First-principles data

Formula & Symmetry & Theory & Result \\
\hline
Zr$_2$Ni$_{14}$Si$_3$ & R$\bar{3}$m & r2SCAN & occupation n_4d per Zr atom 3.0; DOS-weighted average of E − E$_F$ over occupied Zr 4d states -2.67 eV; occupation n_3d per Ni atom 8.9; DOS-weighted average of E − E$_F$ over occupied Ni 3d states -2.08 eV; occupation n_3p per Si atom 3.2; DOS-weighted average of E − E$_F$ over occupied Si 3p states -4.95 eV \\
rutile niobium(IV) oxide & P4$_2$/mnm & r2SCAN & reflectance (λ = 450 nm) 34 %; reflectance (λ = 550 nm) 34 %; reflectance (λ = 633 nm) 35 %; reflectance (λ = 650 nm) 35 % \\
Zr4IrSi & P4/mcc & r2SCAN & reflectance (λ = 450 nm) 43 %; reflectance (λ = 550 nm) 55 %; reflectance (λ = 633 nm) 55 %; reflectance (λ = 650 nm) 56 % \\
Ag2Cr2O7 & C2/m & r2SCAN shifted to the HSE06 gap & n$_∞$ 2.59; high-frequency relative permittivity 6.69; 589 nm refractive index 3.52; birefringence in the long-wavelength limit 0.360; birefringence at a wavelength of 589 nm 1.013; direct optical absorption onset E$_{onset}$ at 1 μm⁻¹ 2.14 eV \\
InGa$_2$F$_9$ & P321 & r2SCAN & E$_{form}$ -2.8 eV atom⁻¹ \\
HgPuCl$_6$ & C2/m & r2SCAN+rVV10 shifted to the HSE06 gap & b-axis refractive index at 589 nm 2.00; refractive index (589 nm, 52° from c) 2.18; real part of the refractive index at 589 nm with the electric field 33° off the a axis 2.28 \\
C$_{16}$H$_{20}$N$_2$OS & P$\bar{1}$ & r2SCAN+rVV10 & effective mass of holes at an angle of 6° to [1$\bar{1}$0] 12 mₑ; effective mass of holes at an angle of 7° to [110] 22 mₑ \\
Bi$_4$Sb$_3$Te & Pm & r2SCAN+rVV10 & average Bader volume of Bi 30.8 Å3; average Bader volume of Sb 33.6 Å3; average Bader volume of Te 36.4 Å3 \\
Ni2ZnGe & P4/mmm & r2SCAN & reflectance (λ = 450 nm) 36 %; reflectance (λ = 550 nm) 46 %; reflectance (λ = 633 nm) 53 %; reflectance (λ = 650 nm) 54 % \\
Pd$_3$In & Pm$\bar{3}$m & r2SCAN & colour parameter L* 85; CIELAB a* -1; b* value 7; chroma in the CIE L*a*b* colour space 7 \\
BaBiAlSe4 & P21/m & r2SCAN+rVV10 & electric field gradient V$_{zz}$ at Ba -5.61 ×10²¹ V/m²; asymmetry parameter of the electric field gradient at Ba 0.11; unsigned quadrupole coupling constant (QCC) of Ba 32.0 MHz; max. NQR freq. (Ba) 16.1 MHz; electric field gradient V$_{zz}$ at Bi 24.7 ×10²¹ V/m²; asymmetry parameter of the electric field gradient at Bi 0.76 \\
Sc$_{11}$Mg$_9$Rh$_4$ & Cmmm & r2SCAN & E$_{form}$ -0.4 eV atom⁻¹ \\
La3Ni2 & R-3c & r2SCAN & free-carrier plasma frequency 2.45 eV; √⟨v_F²⟩ 2.99 ×10⁵ m/s; λ × ρ$_0$ 26.7 ×10⁻¹⁶ Ω m²; lowest plasma frequency ω$_p$ 2.13 eV; Drude plasma energy (maximum over directions) 2.98 eV; resistivity–mean free path product along the best axis 17.2 ×10⁻¹⁶ Ω m² \\
In$_2$GaAlSe$_6$ & C2/c & r2SCAN+rVV10 & m*$_h$,b 0.76 mₑ; effective mass of holes at an angle of 20° to [101] 1.9 mₑ; m$_h$ at 20° to [001] 3.6 mₑ \\
Mg$_7$Ga & I4/mmm & r2SCAN & reflectance (λ = 450 nm) 87 %; reflectance (λ = 550 nm) 87 %; reflectance (λ = 633 nm) 88 %; reflectance (λ = 650 nm) 88 % \\
Ba$_2$Ag$_6$AuZn & C2/m & r2SCAN & density of states at the Fermi energy 0.46 per eV per atom \\
YScPdAg & P4mm & r2SCAN & absorption cross section per unit volume of a small sphere in water from 400 to 700 nm 31 μm²/μm³; absorption cross section per unit volume of a small sphere in water from 700 to 1350 nm 8.3 μm²/μm³ \\
NaTaVO$_5$ & C2/c & r2SCAN+U & ΔE to next VB (same spin) 2.34 eV \\
SrIn2Bi & P4/mmm & r2SCAN+rVV10 & average Bader volume of Sr 19.5 Å3; average Bader volume of In 30.1 Å3; average Bader volume of Bi 38.0 Å3 \\
Au$_6$In$_2$Sb & P$\bar{3}$m1 & r2SCAN & dip position in the reflection spectrum 630 nm; reflectivity at the dip 70 % \\
BaMo$_6$S$_8$ & R$\bar{3}$ & r2SCAN & 5d-projected local density of states at the Fermi level per eV per barium atom 0.046; 4d-projected local density of states at the Fermi level per eV per molybdenum atom 0.37; 3p-projected local density of states at the Fermi level per eV per sulfur atom 0.12 \\
La$_2$MnGa$_{10}$ & I4/mmm & r2SCAN & 5d-projected local density of states at the Fermi level per eV per lanthanum atom 0.27; 4f-projected local density of states at the Fermi level per eV per lanthanum atom 0.13; 3d-projected local density of states at the Fermi level per eV per manganese atom 0.48; 4s-projected local density of states at the Fermi level per eV per gallium atom 0.052; 4p-projected local density of states at the Fermi level per eV per gallium atom 0.17 \\
Mo$_2$FeGaN & P4/mmm & r2SCAN & mean Bader charge on molybdenum atoms 0.67 e; mean Bader charge on iron atoms 0.42 e; mean Bader charge on gallium atoms -0.19 e; mean Bader charge on nitrogen atoms -1.58 e \\
Mg3Al11 & Immm & r2SCAN & reflectance (λ = 450 nm) 85 %; reflectance (λ = 550 nm) 85 %; reflectance (λ = 633 nm) 83 %; reflectance (λ = 650 nm) 83 % \\